DFT results

crystal; symmetry; theory; enthalpy of mixing ΔH_mix from the R3m end members In3GaAsSb3 and In3AlAsSb3 [meV atom⁻¹]
In6AlGaAs2Sb6; Cm; DFT (r2SCAN); 0.507